formula & space group & system & theory & remark & result \\
\hline
a-SiO2 with an OH site density of 4.1 sites/nm² & - & reaction Mo(cht)(CO)3 → Mo(cht)(CO)2* + CO (Mo(cht)(CO)3 = tricarbonyl(cycloheptatriene)molybdenum) at a full inhibitor layer of trimethoxy(propyl)silane (bound by Si(nPr)(OMe)3 + H* → SiC5H13O2* + CH4O; 2.8 per nm²), less one molecule per cell,, in-plane cell area 1.45 nm² & rev-vdW-DF2//r²SCAN+rVV10 & not checked against measurements; one patch of a glass that a learned potential made; the slab has a lower form & reaction energy with the products still adsorbed, referenced to the separated reactants 0.62 eV; reaction energy between isolated reactants and isolated products 0.88 eV \\
N_O in amorphous In-Ga-Zn-O (In:Ga:Zn = 3:1:2) & - & at an O site originally bonded to Zn at 1.94 Å, Ga at 1.95 Å, Zn at 2.06 Å, In at 2.24 Å, Fermi level at the conduction band minimum, against ½N2 and ½O2 & DD-PBE0 & a learned potential made the glass; not checked against measurements, and a related check on crystals missed; a single hole may be bound too weakly; one site in one model; may include the glass's own relaxation & E^f (q = 0) 4.71 eV \\
clean tungsten (110) surface & - & reaction Ru(tmm)(CO)3 → C7H5O3Ru* + H* (by C-H scission; Ru(tmm)(CO)3 = tricarbonyl(trimethylenemethane)ruthenium) at a full inhibitor layer of butanal (bound by butanal → C4H7O* + ½ H2; 4.0 per nm²), in-plane cell area 1.48 nm² & r²SCAN+rVV10 & an unconfirmed saddle; the inhibitors move aside, over an unknown barrier & d(C–H) of the reacting pair at the TS 1.62 angstrom; d(H–W) of the reacting pair at the TS 1.77 angstrom; d(C–W) of the reacting pair at the TS 2.19 angstrom \\
COH adsorption on Ni-terminated δ-Ni2Si(100), axes ordered b < a < c & - & - & r²SCAN+rVV10//rev-vdW-DF2 & the same calculation in rev-vdW-DF2 missed its lab check & formation energy relative to CH4(g), H2O(g) and H2(g) 2.33 eV \\
hexagonal lanthana & P-3m1, #164 & Bi_La & r²SCAN with HSE06 band edges & spin-orbit coupling matters here, and is left out; r2SCAN misplaces the host's 4f levels; the host's gap may be too narrow & trap level Et − Ev (0/−2) 4.06 eV; trap depth Ec − Et (0/−2) 1.22 eV \\
one He atom on free-standing graphene with a divacancy & - & - & rev-vdW-DF2 on r²SCAN+rVV10 geometries & r2SCAN+rVV10 missed its lab check on the few such cases measured & ΔE_ads in the physisorption well (negative when bound) -0.022 eV \\
free-standing (110) slab of monoclinic (P21/c) ZrO2 with 5 cation layers & - & clean slab & one-shot HSE06 on r²SCAN+rVV10 orbitals and geometries & this method missed its lab check; the k-mesh can miss a band edge & ionization energy (IE) from the bulk VBM to the higher of the two faces' vacuum levels 6.90 eV; E_vac − E_VBM(bulk) on the side with the lower vacuum level 6.87 eV \\
adsorbate-free Cu(111) & - & surface Cu atom (bonded to 9 Cu, and to Cl of the adsorbate; 0.1 Å above the adsorbate-free surface's top heavy atom) beside intact adsorbed SiMe3Cl, surface coverage 1.14 nm⁻² & PBEsol ΔSCF on r²SCAN+rVV10 geometries & its lab check passed, but had no case like this & binding energy of the Cu 2p3/2 photoemission line (zero at the Fermi level, calibrated using one measured line) 932.54 eV; ΔBE(Cu 2p3/2) vs. the substrate peak -0.27 eV \\
amorphous Si2N2O with surface coverages of 1.7 nm⁻² for NH2, 3.4 nm⁻² for OH and 3.4 nm⁻² for NH & - & reaction O-H* + Ru(tmm)(CO)3 → O-Ru(CO)3(tmm·H)* (Ru(tmm)(CO)3 = tricarbonyl(trimethylenemethane)ruthenium) at a full inhibitor layer of (dimethylamino)trimethylsilane (bound by SiMe3(NMe2) + H* → SiC3H9* + C2H7N; 2.5 per nm²), 1.18 nm² slab cell, gas phase at 10 Pa & transition-state theory on rev-vdW-DF2//r²SCAN+rVV10 & not checked against measurements; from a constrained structure, not a true saddle; its edge-sharing tetrahedra may be unusually reactive; one patch of a glass that a learned potential made; the slab has a lower form; with estimated vibrations & log10 of the first-order rate constant for reaction of the adsorbed species, in s⁻¹, at 250 °C -24.7 \\
second TS of Si-N bond scission by H3PO4 in aqueous solution (Si(NH2)(OH)2-N(SiH3)2 cluster model of silicon nitride) & - & 3 further explicit waters, etchant at 1 mol/L, associative path; at this point: H transfer & B3LYP-D4/C-PCM & - & length of the Si–N bond to the leaving group 1.883 angstrom; modulus of the imaginary frequency ωi 802 cm⁻¹ \\
the intermediate in the aqueous cleavage of the Si-N bond of Si(NHSiH3)3-NH2 (a cluster model of silicon nitride) by HF with acetic acid & - & 3 further explicit waters, etchant at 1 mol/L, its parts already together, associative path; at this point: adduct & B3LYP-D4/C-PCM & - & length of the Si–N bond to the leaving group 1.972 angstrom; Si–F bond distance (new bond) 1.745 angstrom; angle between the newly formed bond and the leaving-group bond 179 ° \\
the gas-phase ion-pair formation e⁻ + C2H3F → CH2=CF⁺ + H⁻ + e⁻ & - & parent molecule: fluoroethylene & r²SCAN-D4//ωB97X-D3(BJ) & not checked against measurements & reaction threshold energy from thermochemistry at 0 K 12.73 eV \\
HCl-covered InP(110) (4.1 HCl/nm², initially bare) & - & removal of one surface atom as InCl3(g), 1.47 nm² slab cell & rev-vdW-DF2//r²SCAN+rVV10 & not checked against measurements; an upper bound & energy required for removal at the least strongly held site found, any ligands being taken from the surface 3.78 eV \\
7L-MoS2 in the AbA/BcB/CaC/AbA/BcB/CaC/AbA stacking configuration & - & stacking listed bottom to top, anions in uppercase & r²SCAN+rVV10 & not checked against measurements & E_VBM(Γ) − E_vac (top side) -5.603 eV; fraction of the VBM state localized on layer 1 from the bottom 0.00 %; fraction of the VBM state localized on layer 2 from the bottom 0.00 %; fraction of the VBM state localized on layer 3 from the bottom 2 %; fraction of the VBM state localized on layer 4 from the bottom 10 %; fraction of the VBM state localized on layer 5 from the bottom 30 % \\
gaseous CH2C≡CH & - & name: propargyl radical & ωB97M-V without VV10//ωB97X-D3(BJ) & - & permanent dipole moment 0.11 D \\
NiAl (nickel monoaluminide) & Pm-3m, #221 & C_i, ground-state site, C source: CH4, by-product: H2 & RPBE on rescaled r²SCAN geometries & not checked against measurements & solution energy without ZPE correction 4.30 eV; ZPE-corrected solution energy (ZPE from r2SCAN) 3.77 eV \\
aqueous cleavage of the Si-O bond of Si(CH(CH3)2)(OH)2-OSiH3 (a cluster model of a low-k film or a silane's monolayer) by water (helped by H3PO4) & - & extra explicit waters: 3, etchant: 1 M, mechanism: associative & PBE0-D3(BJ)/SMD//B3LYP-D4 & this method missed its lab check & Gibbs free energy barrier at 25 °C (largest rise from the reactants or any preceding minimum) 98.0 kJ mol⁻¹; log₁₀(k_TST/s⁻¹) per bond (25 °C, [etchant] = 1 M) -4.4 \\
process H3PO4 + SiH2(OH)(OSiH3) → P(O)(OH)2(OSiH2OH) + SiH3(OH) in the aqueous phase & - & undissociated solutes at 1 mol L⁻¹ in pure water, no explicit solvent molecules & ωB97M-V/C-PCM//B3LYP-D4 & checked against only a few measurements & Gibbs free energy of reaction at 25 °C 11.9 kJ mol⁻¹ \\
subsurface interstitial N under the ferromagnetic Co(0001) surface & - & energetically most favourable site 2.15–4.3 Å into the slab, at 2.1 N atoms per square nanometre & rev-vdW-DF2 & - & vibrational wavenumber of N in the frozen host (lowest of its three modes) 572 cm⁻¹; middle of the three vibrational frequencies of N (host atoms fixed) 574 cm⁻¹; highest of the three vibrational frequencies of N (host atoms fixed) 576 cm⁻¹ \\
a-InGaZnO (In:Ga:Zn = 4:1:1) & - & O atom (bonded to 3 In and 1 Zn at 1.97 to 2.43 Å), non-defective cell, melt-quench realization 1 & LAK on r²SCAN geometries & such values missed their lab check; a learned potential made the glass & ¹⁷O NMR quadrupolar coupling parameter C_Q 1.44 MHz \\
SiC (silicon carbide) & F-43m, #216 & extrinsic (extra-plane) stacking fault on (111), image separation of 48 Å & TASK on r²SCAN geometries & not checked against measurements; a shift away from the gap comes only from the repetition; not converged with the faults' spacing & computed decrease in band gap 0.021 eV; valence band edge shift with respect to the perfect crystal 0.061 eV; conduction band minimum relative to that of the pristine bulk 0.040 eV \\
rutile TiO2 & - & (111) film strained 50% of the way to the lattice of RuO2, space group C2/m, the ideal rutile cell's axes a ≤ b & PBEsol on r²SCAN+rVV10 geometries & not checked against measurements; its symmetry isn't settled & avg. Ti Born effective charge (BEC, aa component) 6.28 e; mean Born charge of titanium in the b direction 6.28 e; mean Ti Born charge Z* parallel to the c axis 7.56 e; avg. O Born effective charge (BEC, aa component) -3.14 e; mean Born charge of oxygen in the b direction -3.14 e; mean O Born charge Z* parallel to the c axis -3.78 e \\
gas-phase reaction e + IrH2Cl → IrH2 + Cl⁺ + 2e & - & - & r²SCAN-D4//ωB97X-D3(BJ) & not checked against measurements & reaction threshold energy from thermochemistry at 0 K 16.57 eV \\
tetragonal Hf0.5Zr0.5O2:Y,W (P42/nmc, 12.5% Y and 6.25% W relative to all cations) & - & zero stress, one Hf13Zr13Y4W2O64 special quasirandom structure (SQS) & HSE & not checked against measurements; the tetragonal cell is distorted, and is tetragonal only on average & shortest cell edge in the pseudocubic setting 5.076 angstrom; length of the middle pseudocubic axis 5.142 angstrom; longest pseudocubic lattice parameter 5.306 angstrom \\
amorphous In-Ga-Zn oxide (In:Ga:Zn = 2:1:1) & - & Ga atom (with a share of the trapped electrons; neighbours O at 1.86, 1.91 and 1.97 Å; nearest metal Ga at 2.63 Å; 1.52 Å from the defect) at an O vacancy (charge 0; the missing O was bonded to 2 Ga and 1 Zn; nearest metals Ga at 1.4 Å, Ga at 1.5 Å, Zn at 2.1 Å, Ga at 2.8 Å and Ga at 3.7 Å) & r²SCAN & a learned potential made the glass & sphere-projected s population difference for the same atom (defective minus defect-free) 0.08 \\
hydroxylated m-HfO2(-111) slab with 2.3 singly coordinated and 2.3 bridge-bonded OH groups per nm² of surface & - & O atom (in C6H15O3Si; bonded to C and Si, and to Hf of the surface; one of 2 alike) of the adsorbed product of the step O-H* + Si(OEt)4 → O-Si(OEt)3* + EtOH, surface coverage 0.76 nm⁻² & r²SCAN on r²SCAN+rVV10 geometries & the product may have lower forms & ground-state Bader charge of O -1.38 e; final-state partial charge on O from Bader analysis, including the charge of the core hole -0.81 e; adsorbate's uptake of Bader electrons in response to core ionisation (overstates the charge transfer) 0.19; spread of initial-state O 1s binding-energy shifts over like sites (maximum minus minimum) 0.25 eV \\
gaseous C2F5 & - & name: pentafluoroethyl radical & PBE0-D3(BJ)//ωB97X-D3(BJ) & this method's mean absolute error is over its lab check's limit & adiabatic electron affinity (AEA) 1.63 eV \\
tetragonal (P42/nmc) Hf0.5Zr0.5O2 with La on 18.8% of the cation sites and compensating vacancies on 4.69% of the O sites & - & stress-free, one quasi-random Hf13Zr13La6O61 cell & LDA & not checked against measurements; the tetragonal cell is distorted, and is tetragonal only on average; nearer to cubic than to tetragonal & ⟨ε∞⟩ 5.24 \\
otherwise clean 2×1-reconstructed Si(001) with one P atom at the closest like top site that shares no bond with the site & - & reaction SiH2* → SiH* + H* (decomposition of an adsorbed fragment; the group's H moves to a surface Si atom that is two bonds from its site) bridging the two atoms of one dimer (Si and Si), in-plane supercell area 2.36 nm² & r²SCAN+rVV10 & this method missed its lab check on barriers & activation energy Ea 0.81 eV; reverse barrier 0.89 eV \\
B3 aluminum antimonide & - & Ru_i & r²SCAN+rVV10 with HSE06 band edges & a lower state may be missing; spin-orbit coupling matters here, and is left out; less sure for a partly filled d or f shell; a charge may not be stable & trap level Et − Ev (+2/+1) 0.09 eV; trap depth Ec − Et (+2/+1) 1.67 eV; trap level Et − Ev (0/−2) 1.50 eV; trap depth Ec − Et (0/−2) 0.25 eV \\
Mo(CH2CHCHCH2)2(a) → Mo(CH2CHCHCH2)(CH2CHCHCH)(a) + H(a) on the Mo(110) facet & - & - & harmonic transition-state theory on r²SCAN+rVV10//rev-vdW-DF2 & the same calculation in rev-vdW-DF2 missed its lab check on barriers; the barrier may be far too high, as the path may not begin at the reactant's lowest pose & log10(kf/s⁻¹) at 200 °C 3.5; log10(kf/s⁻¹) at 300 °C 5.2; log10(kf/s⁻¹) at 400 °C 6.4; log10 of the reverse rate coefficient in s⁻¹ per surface site at 300 °C, for unit coverages of the reacting species 0.3 \\
polar Pca2₁ ZrO2 with cation-site fractions of 3.12% Y and 3.12% Nb & - & stress-free, one SQS (Zr30YNbO64), homogeneous switching, polar layers become spacers and spacers become polar & r²SCAN+rVV10 & - & mean anion displacement relative to the cations 0.573 angstrom; anion effective charge Z_eff averaged over its displacement -1.97 e \\